First-principles data

crystal  space group  method  bandgap difference (lowest direct − fundamental, DD-r2SCANH) [eV]
Sr<sub>3</sub>TeO<sub>6</sub>  P2<sub>1</sub>/c, monoclinic  DD-r2SCANH with spin-orbit coupling  0.19
barium bismuth oxide (Ba<sub>3</sub>Bi<sub>2</sub>O<sub>8</sub>)  R-3m, rhombohedral  DD-r2SCANH with spin-orbit coupling  0.00
AgCuCdSiS<sub>4</sub>  Pc, monoclinic  DD-r2SCANH with spin-orbit coupling  0.00
KLaGeSe<sub>4</sub>  P2<sub>1</sub>, monoclinic  DD-r2SCANH with spin-orbit coupling  0.07
thorite (ThSiO<sub>4</sub>)  -  DD-r2SCANH with spin-orbit coupling  0.12
sodium zinc phosphide (NaZnP)  P4/nmm, tetragonal  DD-r2SCANH with spin-orbit coupling  0.00
potassium tungsten oxide (K<sub>2</sub>W<sub>2</sub>O<sub>7</sub>)  P2<sub>1</sub>/c, monoclinic  DD-r2SCANH with spin-orbit coupling  0.63
barium lanthanum bismuth oxide (Ba<sub>2</sub>LaBiO<sub>6</sub>)  C2/m, monoclinic  DD-r2SCANH with spin-orbit coupling  0.34
BaGa<sub>2</sub>GeS<sub>6</sub>  P1, triclinic  DD-r2SCANH with spin-orbit coupling  0.11
barium yttrium tantalum oxide (Ba<sub>2</sub>YTaO<sub>6</sub>)  I4/m, tetragonal  DD-r2SCANH with spin-orbit coupling  0.00
Au<sub>2</sub>O(SeO<sub>3</sub>)<sub>2</sub>  Pba2, orthorhombic  DD-r2SCANH with spin-orbit coupling  0.01
barium magnesium antimonide (BaMg<sub>5</sub>Sb<sub>4</sub>)  P-3m1, trigonal  DD-r2SCANH with spin-orbit coupling  0.91
cubic In<sub>2</sub>Ge<sub>2</sub>O<sub>7</sub>  -  DD-r2SCANH with spin-orbit coupling  0.00
ε-Bi2O3  Pccn  DD-r2SCANH with spin-orbit coupling  0.00
Tl4Mo5O17  P-1  DD-r2SCANH with spin-orbit coupling  0.05
K<sub>3</sub>AsSe<sub>3</sub>  P2<sub>1</sub>3, cubic  DD-r2SCANH with spin-orbit coupling  0.01
barium zinc sulfide (Ba<sub>2</sub>ZnS<sub>3</sub>)  Pnma, orthorhombic  DD-r2SCANH with spin-orbit coupling  0.00
MgSn(BO<sub>3</sub>)<sub>2</sub>  R-3, rhombohedral  DD-r2SCANH with spin-orbit coupling  0.09
Cu2Al2Te3Se  C2  DD-r2SCANH with spin-orbit coupling  0.00
CuZn3InS5  P1  DD-r2SCANH with spin-orbit coupling  0.00
Ag<sub>2</sub>MgGeO<sub>4</sub>  I-4, tetragonal  DD-r2SCANH with spin-orbit coupling  0.20
strontium tin oxide (Sr<sub>4</sub>SnO<sub>6</sub>)  R-3c, rhombohedral  DD-r2SCANH with spin-orbit coupling  0.04
scheelite CaWO<sub>4</sub>  -  DD-r2SCANH with spin-orbit coupling  0.00
thallium copper zirconium selenide (Tl<sub>2</sub>Cu<sub>2</sub>Zr<sub>3</sub>Se<sub>8</sub>)  C2/m, monoclinic  DD-r2SCANH with spin-orbit coupling  0.10
PbSb2O6-type CaSb<sub>2</sub>O<sub>6</sub>  P-31m, trigonal  DD-r2SCANH with spin-orbit coupling  0.31
MgZn4Se5  P3m1  DD-r2SCANH with spin-orbit coupling  0.00
silver magnesium gallium selenide (AgMgGaSe<sub>3</sub>)  C222<sub>1</sub>, orthorhombic  DD-r2SCANH with spin-orbit coupling  0.01
Cd5TeS4  I-4m2  DD-r2SCANH with spin-orbit coupling  0.00
sodium indium sulfide (NaInS<sub>2</sub>)  R-3m, rhombohedral  DD-r2SCANH with spin-orbit coupling  0.24
ZrRuTe  F-43m  DD-r2SCANH with spin-orbit coupling  0.00
tetragonal Zn<sub>2</sub>TiO<sub>4</sub>  -  DD-r2SCANH with spin-orbit coupling  0.00
barium bismuth indium sulfide (Ba<sub>2</sub>BiInS<sub>5</sub>)  Cmc2<sub>1</sub>, orthorhombic  DD-r2SCANH with spin-orbit coupling  0.41